Simulation summary

Task: estimate the LC-ωPBE-D3(BJ)/SMD//B3LYP-D4 result for the aqueous SiF3-OSiH3 + OH⁻ reaction (Si–O cleavage, SiO2 cluster model) (no explicit water beyond the model, etchant concentration 1 mol·L⁻¹, associative mechanism) (remark: this method missed its lab check; no saddle was found, so a constrained structure stands in for it; with so few waters the separated reactants lie too high, so the etchant seems too reactive).
Answer: Gibbs energy of activation Δ‡G for TS1 measured from the isolated reactants (formation of the Si-O bond, 25 °C) 22.5 kJ mol⁻¹